First-principles data

compound, case, method, remark, "log10(k_rev/s⁻¹) at 300 °C, per site at unit coverages"
reaction Al(acac)(CH3)2* → Al(CH3)2* + acac* on Al-terminated θ-CuAl2(001), acac: acetylacetonate, harmonic transition-state theory on RPBE//rev-vdW-DF2, the surface itself rearranges, 8.3
Mo(NH)Br* → Mo(NH)* + Br* on the Mo/N-terminated β-Mo2N(001) surface, -, harmonic transition-state theory on r2SCAN+rVV10//rev-vdW-DF2, the same calculation in rev-vdW-DF2 missed its lab check on barriers; the program warned about an electronic state; the saddle has no imaginary mode on a rigid slab, 11.3